[r²SCAN] (2 2 1) orthorhombic La2S5Sn surface (Pbam, #55), top layer LaS, then S, from the bulk band edges: E_vac − E_CBM = 4.40 eV
[r2SCAN+rVV10] (0 1 0) monoclinic Ba2Cl7Er surface (P2_1/c, #14), top layer Cl, then Ba, from the bulk band edges (remark: 4f levels left out): E_vac − E_CBM = 1.83 eV
[HSE06] YScN2 (P4/mmm), (100) surface, ending in half a plane of YN over ScN, from the bulk band edges: E_vac − E_CBM = 2.18 eV
[r2SCAN+rVV10] (10-10) hexagonal K3P surface (P6_3/mmc, #194), top layer half a layer of K, then K2P, from the bulk band edges: E_vac − E_CBM = 1.50 eV